Simulation summary

Crystal & Symmetry & Functional & Result \\
\hline
Al4AuY2Zn3 & P-4m2 & DFT (r2SCAN) & imaginary part of the dielectric constant due to interband transitions at 0.5 eV 44; imaginary part of the dielectric constant due to interband transitions at 0.75 eV 29; imaginary part of the dielectric constant due to interband transitions at 1 eV 28; imaginary part of the dielectric constant due to interband transitions at 1.25 eV 23; imaginary part of the dielectric constant due to interband transitions at 1.5 eV 25; imaginary part of the dielectric constant due to interband transitions at 2 eV 22 \\
SrNiCu & P-6m2 & DFT (r2SCAN) & imaginary part of the dielectric constant due to interband transitions at 0.5 eV 7.8; imaginary part of the dielectric constant due to interband transitions at 0.75 eV 17; imaginary part of the dielectric constant due to interband transitions at 1 eV 18; imaginary part of the dielectric constant due to interband transitions at 1.25 eV 16; imaginary part of the dielectric constant due to interband transitions at 1.5 eV 18; imaginary part of the dielectric constant due to interband transitions at 2 eV 15 \\
CoFe4 & Fmmm & DFT (r2SCAN) & imaginary part of the dielectric constant due to interband transitions at 3 eV 15; imaginary part of the dielectric constant due to interband transitions at 5 eV 5.8 \\
Zr6NbRh5 & Immm & DFT (r2SCAN) & imaginary part of the dielectric constant due to interband transitions at 3 eV 14; imaginary part of the dielectric constant due to interband transitions at 5 eV 12 \\
Rh2PtIn3 & P-3m1 & DFT (r2SCAN) & imaginary part of the dielectric constant due to interband transitions at 0.5 eV 51; imaginary part of the dielectric constant due to interband transitions at 0.75 eV 20; imaginary part of the dielectric constant due to interband transitions at 1 eV 14; imaginary part of the dielectric constant due to interband transitions at 1.25 eV 12; imaginary part of the dielectric constant due to interband transitions at 1.5 eV 11; imaginary part of the dielectric constant due to interband transitions at 2 eV 11 \\
Al11CuY & C2/m & DFT (r2SCAN) & imaginary part of the dielectric constant due to interband transitions at 0.5 eV 220; imaginary part of the dielectric constant due to interband transitions at 0.75 eV 133; imaginary part of the dielectric constant due to interband transitions at 1 eV 86; imaginary part of the dielectric constant due to interband transitions at 1.25 eV 57; imaginary part of the dielectric constant due to interband transitions at 1.5 eV 42; imaginary part of the dielectric constant due to interband transitions at 2 eV 28 \\
Ga4Ge2Sc3 & P-62m & DFT (r2SCAN) & imaginary part of the dielectric constant due to interband transitions at 3 eV 23; imaginary part of the dielectric constant due to interband transitions at 5 eV 7.9 \\
CHfSZr & P63mc & DFT (r2SCAN) & imaginary part of the dielectric constant due to interband transitions at 0.5 eV 45; imaginary part of the dielectric constant due to interband transitions at 0.75 eV 40; imaginary part of the dielectric constant due to interband transitions at 1 eV 36; imaginary part of the dielectric constant due to interband transitions at 1.25 eV 30; imaginary part of the dielectric constant due to interband transitions at 1.5 eV 23; imaginary part of the dielectric constant due to interband transitions at 2 eV 10 \\
AcCu2Ni3 & P6/mmm & DFT (r2SCAN) & imaginary part of the dielectric constant due to interband transitions at 3 eV 14; imaginary part of the dielectric constant due to interband transitions at 5 eV 6.8 \\
NbTa4W4 & I4/mmm & DFT (r2SCAN) & imaginary part of the dielectric constant due to interband transitions at 3 eV 19; imaginary part of the dielectric constant due to interband transitions at 5 eV 18 \\
Sc3Mg2Cu3 & Immm & DFT (r2SCAN) & imaginary part of the dielectric constant due to interband transitions at 3 eV 7.5; imaginary part of the dielectric constant due to interband transitions at 5 eV 9.4 \\
NbPd3Pt4 & I4/mmm & DFT (r2SCAN) & imaginary part of the dielectric constant due to interband transitions at 0.5 eV 87; imaginary part of the dielectric constant due to interband transitions at 0.75 eV 84; imaginary part of the dielectric constant due to interband transitions at 1 eV 69; imaginary part of the dielectric constant due to interband transitions at 1.25 eV 71; imaginary part of the dielectric constant due to interband transitions at 1.5 eV 49; imaginary part of the dielectric constant due to interband transitions at 2 eV 31 \\
Au2Ga4SrY & Amm2 & DFT (r2SCAN) & imaginary part of the dielectric constant due to interband transitions at 3 eV 16; imaginary part of the dielectric constant due to interband transitions at 5 eV 6.2 \\
TaPd4Pt & C2/m & DFT (r2SCAN) & imaginary part of the dielectric constant due to interband transitions at 3 eV 20; imaginary part of the dielectric constant due to interband transitions at 5 eV 7.8 \\
Mg6HgPb2 & P-62m & DFT (r2SCAN) & imaginary part of the dielectric constant due to interband transitions at 0.5 eV 9.9; imaginary part of the dielectric constant due to interband transitions at 0.75 eV 10; imaginary part of the dielectric constant due to interband transitions at 1 eV 31; imaginary part of the dielectric constant due to interband transitions at 1.25 eV 33; imaginary part of the dielectric constant due to interband transitions at 1.5 eV 40; imaginary part of the dielectric constant due to interband transitions at 2 eV 48 \\
Ag2AuGeTe4 & I-42m & r²SCAN+rVV10 & imaginary part of the dielectric constant due to interband transitions at 3 eV 6.7; imaginary part of the dielectric constant due to interband transitions at 5 eV 8.6 \\
EuF6Pu & R-3m & r²SCAN+U & imaginary part of the dielectric constant due to interband transitions at 3 eV 0.02; imaginary part of the dielectric constant due to interband transitions at 5 eV 0.22 \\
In5Sr6Zn & Cmmm & DFT (r2SCAN) & imaginary part of the dielectric constant due to interband transitions at 0.5 eV 37; imaginary part of the dielectric constant due to interband transitions at 0.75 eV 18; imaginary part of the dielectric constant due to interband transitions at 1 eV 14; imaginary part of the dielectric constant due to interband transitions at 1.25 eV 17; imaginary part of the dielectric constant due to interband transitions at 1.5 eV 17; imaginary part of the dielectric constant due to interband transitions at 2 eV 11 \\
SrMgIn6 & P4/mmm & DFT (r2SCAN) & imaginary part of the dielectric constant due to interband transitions at 3 eV 9.9; imaginary part of the dielectric constant due to interband transitions at 5 eV 2.8 \\
Al4Au3Ba2In & P-4m2 & DFT (r2SCAN) & imaginary part of the dielectric constant due to interband transitions at 0.5 eV 61; imaginary part of the dielectric constant due to interband transitions at 0.75 eV 34; imaginary part of the dielectric constant due to interband transitions at 1 eV 32; imaginary part of the dielectric constant due to interband transitions at 1.25 eV 22; imaginary part of the dielectric constant due to interband transitions at 1.5 eV 21; imaginary part of the dielectric constant due to interband transitions at 2 eV 16 \\
ordered Hf1.5Zr0.5Cu & P4mm & DFT (r2SCAN) & imaginary part of the dielectric constant due to interband transitions at 3 eV 16; imaginary part of the dielectric constant due to interband transitions at 5 eV 9.6 \\
AgBa4Te3 & Pmmm & r²SCAN+rVV10 & imaginary part of the dielectric constant due to interband transitions at 3 eV 6.7; imaginary part of the dielectric constant due to interband transitions at 5 eV 5.9 \\
Ag5AlAu2 & Pbam & DFT (r2SCAN) & imaginary part of the dielectric constant due to interband transitions at 0.5 eV 124; imaginary part of the dielectric constant due to interband transitions at 0.75 eV 52; imaginary part of the dielectric constant due to interband transitions at 1 eV 26; imaginary part of the dielectric constant due to interband transitions at 1.25 eV 12; imaginary part of the dielectric constant due to interband transitions at 1.5 eV 7.6; imaginary part of the dielectric constant due to interband transitions at 2 eV 7.8 \\
AlCo2Sc & Fm-3m & DFT (r2SCAN) & imaginary part of the dielectric constant due to interband transitions at 0.5 eV 43; imaginary part of the dielectric constant due to interband transitions at 0.75 eV 24; imaginary part of the dielectric constant due to interband transitions at 1 eV 18; imaginary part of the dielectric constant due to interband transitions at 1.25 eV 21; imaginary part of the dielectric constant due to interband transitions at 1.5 eV 21; imaginary part of the dielectric constant due to interband transitions at 2 eV 20 \\